Calculated properties

r2SCAN+rVV10 gives La3Te2S (space group P-3m1) a bandwidth of hyperbolic dispersion of 0.00 eV, a CIELAB chroma C*_ab of 14, a L* value of 51, a color coordinate a* of 12, a CIELAB b* of 8 and a smallest principal plasma frequency ħω_p of 3.61 eV.
r2SCANh gives Ti₂CaBaO₆ (space group I4mm) a volume per atom of 12.4 Å³ per atom.
r²SCAN gives CsPd2Sb (space group P4/nmm) a total magnetic moment per atom of 0.00 Bohr magnetons per atom.
HSE predicts that MgGaVO4 (space group P4122) (remark: without scattering by spins) has an a-axis lattice thermal conductivity at 300 K (BTE, HSE06) of 29.68 W m⁻¹ K⁻¹, a bb component of the lattice thermal conductivity tensor at 300 K (BTE with HSE06 force constants) of 29.68 W m⁻¹ K⁻¹, a HSE06 lattice thermal conductivity κ_lat in the c direction at 300 K from the phonon Boltzmann equation of 28.41 W m⁻¹ K⁻¹, an orientation-averaged phonon thermal conductivity at 300 K excluding phonon-isotope scattering (BTE with the HSE06 hybrid functional) of 29.62 W m⁻¹ K⁻¹ and a BTE-calculated κ_latt in the direction of easiest heat flow at 300 K (DFT-HSE06) of 29.68 W m⁻¹ K⁻¹.
r²SCAN predicts that Y3In4 (space group R-3) has an enthalpy of formation of -0.58 eV atom⁻¹.
r2SCAN+U predicts that Cu2Cd3(AsO4)4 (space group P1) has a shear modulus of elasticity of 20 GPa and a Young's modulus of elasticity of 51 GPa.
r2SCAN+rVV10 predicts that LiCl (space group P63mc) has a shear modulus of elasticity of 9 GPa and a Young's modulus of elasticity of 24 GPa. In experiments on LiCl (Fm-3m), the shear modulus is 19.3 GPa. In experiments on LiCl (NaCl structure, Fm-3m), the Young's modulus is 47.97 GPa (polycrystal, 298 K, Voigt-Reuss-Hill average of single-crystal constants, from single-crystal elastic constants).
r²SCAN gives AuBaSi (space group P-6m2) a computed E_gap of 0.00 eV.